Computed values

Crystal & Symmetry & Case & Functional & Remark & Result \\
\hline
LaAuS$_{2}$ & #58 & - & SevenNet-l3i5 (machine-learned potential) & - & lowest Γ-point phonon frequency excluding acoustic modes (imaginary reported as negative) 10.16 1/cm \\
Ti$_{2}$Ni$_{3}$Al & #123 & - & DFT-HSE06 & - & lowest Γ-point phonon frequency excluding acoustic modes (imaginary reported as negative) -109.8 1/cm \\
Ti$_{3}$Au & #123 & - & DFT-r2SCAN & - & lowest Γ-point phonon frequency excluding acoustic modes (imaginary reported as negative) 101.7 1/cm \\
CaZnSn & #12 & - & PET-MAD-S 1.6 (machine-learned potential) & - & lowest Γ-point phonon frequency excluding acoustic modes (imaginary reported as negative) 71.19 1/cm \\
L12 TiRh$_{3}$ & - & - & DFT-PBEsol & - & lowest Γ-point phonon frequency excluding acoustic modes (imaginary reported as negative) 171.6 1/cm \\
Al$_{2}$GaInSb$_{4}$ & P$\bar{4}$m2, tetragonal & pressure: 3 GPa & PBEsol+D3 & - & lowest Γ-point phonon frequency excluding acoustic modes (imaginary reported as negative) 33.20 1/cm \\
MgTa2S6 & Imm2 & - & DFT-r2SCAN & - & lowest Γ-point phonon frequency excluding acoustic modes (imaginary reported as negative) -63.70 1/cm \\
stannite Cu$_{2}$HgSiTe$_{4}$ & - & - & PET-OMat-S (machine-learned potential) & - & lowest Γ-point phonon frequency excluding acoustic modes (imaginary reported as negative) 32.44 1/cm \\
Mn$_{2}$Ge & #194 & +0.5% biaxial strain in the (0001) plane & DFT-HSE06 & doubtful & lowest Γ-point phonon frequency excluding acoustic modes (imaginary reported as negative) 68.85 1/cm \\
MgHgTe$_{2}$ & #31 & - & DFT-PBEsol & - & lowest Γ-point phonon frequency excluding acoustic modes (imaginary reported as negative) 21.85 1/cm \\
MgZn5Se4Te2 & P3m1 & - & PET-OMat-S (machine-learned potential) & - & lowest Γ-point phonon frequency excluding acoustic modes (imaginary reported as negative) 23.68 1/cm \\
SrLaAg$_{2}$As$_{2}$ & #164 & on the lattice of SrLaAg2Sb2 & DFT-r2SCAN & - & lowest Γ-point phonon frequency excluding acoustic modes (imaginary reported as negative) 56.42 1/cm \\
L12 Mn$_{3}$Ge & #221 & +1% biaxial strain in the (001) plane & HSEsol & doubtful & lowest Γ-point phonon frequency excluding acoustic modes (imaginary reported as negative) 152.6 1/cm \\
MgPb$_{2}$Sn$_{2}$Se$_{5}$ & #160 & on the lattice of MgCd2Sn2Se5 & DFT-PBEsol & - & lowest Γ-point phonon frequency excluding acoustic modes (imaginary reported as negative) 46.78 1/cm \\
HgZn$_{2}$SeTe$_{2}$ & #44 & +1% uniaxial strain along [010], other dimensions held & DFT-PBEsol & - & lowest Γ-point phonon frequency excluding acoustic modes (imaginary reported as negative) 29.13 1/cm \\
BaSeBr & Immm & -4.5% uniaxial strain along [010], other dimensions held & DFT-r2SCAN & - & lowest Γ-point phonon frequency excluding acoustic modes (imaginary reported as negative) 44.42 1/cm; average high-frequency dielectric constant 3.779; static refractive index n(0) averaged over directions 1.944 \\
In3GaAl2As6 & P3m1 & - & MACE-MPA-0 (machine-learned potential) & - & lowest Γ-point phonon frequency excluding acoustic modes (imaginary reported as negative) 28.76 1/cm \\
LiAu2Si & Fm-3m & - & PET-OMat-S (machine-learned potential) & - & lowest Γ-point phonon frequency excluding acoustic modes (imaginary reported as negative) 68.50 1/cm \\
TlSnGaF6 & P3 & - & r2SCAN+rVV10 & - & lowest Γ-point phonon frequency excluding acoustic modes (imaginary reported as negative) -54.08 1/cm \\
CuAl$_{2}$BiSe$_{2}$ & #119 & - & PET-OMAD-S (machine-learned potential) & - & lowest Γ-point phonon frequency excluding acoustic modes (imaginary reported as negative) 41.46 1/cm; directionally averaged lattice thermal conductivity κ$_{L}$ at room temperature 4.815 W m⁻¹ K⁻¹; basal-plane (⊥ c) lattice thermal conductivity at room temperature 5.642 W m⁻¹ K⁻¹; Tr(κ$_{L}$)/3 at room temperature with zero isotopic mass variance 4.842 W m⁻¹ K⁻¹ \\
GeSiC$_{2}$ & #160 & - & DFT-PBEsol & - & lowest Γ-point phonon frequency excluding acoustic modes (imaginary reported as negative) 163.5 1/cm; directionally averaged lattice thermal conductivity κ$_{L}$ at room temperature 178.3 W m⁻¹ K⁻¹; lattice thermal conductivity parallel to c (300 K) 128.2 W m⁻¹ K⁻¹; Tr(κ$_{L}$)/3 at room temperature with zero isotopic mass variance 229.3 W m⁻¹ K⁻¹ \\
Mg$_{3}$Sc$_{2}$Os & #123 & - & SevenNet-0 (machine-learned potential) & - & lowest Γ-point phonon frequency excluding acoustic modes (imaginary reported as negative) 82.08 1/cm \\
SrYGa & I4/mmm & - & PET-OMAD-S (machine-learned potential) & - & lowest Γ-point phonon frequency excluding acoustic modes (imaginary reported as negative) 60.30 1/cm \\
Ta$_{4}$InC$_{2}$P & #187 & - & MACE-MPA-0 (machine-learned potential) & - & lowest Γ-point phonon frequency excluding acoustic modes (imaginary reported as negative) 58.31 1/cm \\